r2SCAN+rVV10 run on Ba/W co-substituted Pca2₁ HfO2 (Ba on 3.12% of cation sites, W on 3.12% of cation sites), no applied stress, one SQS realization with cell contents Hf30BaWO64 finished: mean Bader net atomic charge on barium = 1.54 e, mean Bader net atomic charge on hafnium = 2.73 e, mean Bader net atomic charge on tungsten = 3.13 e, mean Bader net atomic charge on oxygen = -1.35 e